Calculated properties

Ru(acac)3 adsorbed on amorphous Si3N4 with 4.3 NH2 and 4.3 NH per nm², coverage 0.43 per nm², intact
functional: RPBE-D3//r2SCAN+rVV10
remark: not checked against measurements; one small patch, and a learned potential made the glass; the surface is metastable, as it has a lower form
adsorption energy (negative if bound): -1.14 eV

SiMe3(NMe2) adsorbed on a free monolayer of MoS2, with one top S in 16 missing, coverage 0.72 per nm², intact
functional: ωB97M-V//r2SCAN+rVV10
remark: not checked against measurements
adsorption energy (negative if bound): -0.73 eV

(CH₃)₂NNH₂ on Ir(111) with 11.6 preadsorbed F atoms per nm², 1.03 nm² cell
functional: r2SCAN+rVV10//rev-vdW-DF2
remark: the same calculation in rev-vdW-DF2 missed its lab check on clean surfaces
adsorption energy (negative if bound): -4.48 eV
change in adsorption energy from the clean surface (positive if weaker): -2.29 eV

Br₂ bound to hydroxylated monoclinic HfO₂(-111), areal OH densities: terminal 2.3/nm², bridging 2.3/nm², coverage 0.76 per nm², intact
functional: RPBE-D3//r2SCAN+rVV10
remark: not checked against measurements
adsorption energy (negative if bound): -0.77 eV

cyclic CH₂CH₂CH₂CH₂CH₂CH₂CH₂CH₂ adsorbed on the Rh(111) surface
functional: RPBE//rev-vdW-DF2
remark: the same calculation in rev-vdW-DF2 missed its lab check
adsorption energy (negative if bound): 0.51 eV
formation energy (against CH4(g) and H2(g)): 7.30 eV

NH3 adsorbed on Ru(0001) precovered with 1.3 dmpd per nm², 1.59 nm² cell, dmpd: 2,4-dimethylpentadienyl
functional: rev-vdW-DF2
remark: this method missed its lab check on clean surfaces
adsorption energy (negative if bound): -0.87 eV

ethanol on the clean Pt(111) surface, coverage 0.94 per nm², intact
functional: rev-vdW-DF2
remark: the same calculation in r2SCAN+rVV10 missed its lab check
adsorption energy (negative if bound): -0.66 eV

InMe3 adsorbed on α-cristobalite SiO2(101) with 4.9 F per nm², coverage 0.61 per nm², intact
functional: rev-vdW-DF2//r2SCAN+rVV10
remark: not checked against measurements
adsorption energy (negative if bound): -0.37 eV

O₂ on 2×1-reconstructed Si₀.₅Ge₀.₅(100) with both atoms of each dimer capped by one H, coverage 0.82 per nm², intact
functional: r2SCAN+rVV10
remark: not checked against measurements; one random arrangement of the alloy; at best metastable, as a reacted form is lower in r2SCAN+rVV10; a bond of the surface opens
adsorption energy (negative if bound): -0.20 eV

surface-bound Mo(CO)₆ on silicon-terminated tetragonal MoSi₂(112)
functional: optB88-vdW//rev-vdW-DF2
remark: the same calculation in rev-vdW-DF2 missed its lab check; some starts fell apart, so it may be short-lived
adsorption energy (negative if bound): -0.64 eV
formation energy (against Mo(s), CH4(g), H2O(g) and H2(g)): 10.09 eV

BuSH adsorbed on bare Cu2O(111), coverage 0.81 per nm², intact
functional: r2SCAN+rVV10
remark: not checked against measurements
adsorption energy (negative if bound): -1.83 eV

AlMe3 adsorbed on GaN(10-10), with one OH on each top Ga and one H on each top N, coverage 1.01 per nm², intact
functional: HSE06-D3//r2SCAN+rVV10
remark: not checked against measurements; counts from the monomer, though the vapour can be largely dimers
adsorption energy (negative if bound): -1.56 eV

NH₃ on OH-terminated hexagonal La₂O₃(0001) with 10.0 OH per square nanometre, coverage 0.83 per nm², intact
functional: r2SCAN+rVV10
remark: not checked against measurements; one of several forms of this termination; the surface is metastable, as it has a lower form; a bond of the surface opens
adsorption energy (negative if bound): -0.69 eV

AlHCl₂ adsorbed on the Mo(110) surface
functional: RPBE//rev-vdW-DF2
remark: the same calculation in rev-vdW-DF2 missed its lab check; some starts fell apart, so it may be short-lived
adsorption energy (negative if bound): -1.67 eV
formation energy (against Al(s), HCl(g) and H2(g)): -3.30 eV

HNEt2 adsorbed on bare Cu(111), coverage 1.14 per nm², intact
functional: rev-vdW-DF2
remark: the same calculation in r2SCAN+rVV10 missed its lab check
adsorption energy (negative if bound): -0.88 eV

CH₃CHCH₂ adsorption on Si-terminated MnP-type RhSi(011), axes ordered b < a < c
functional: r2SCAN+rVV10//rev-vdW-DF2
remark: the same calculation in rev-vdW-DF2 missed its lab check
adsorption energy (negative if bound): -1.10 eV
formation energy (against CH4(g) and H2(g)): 2.07 eV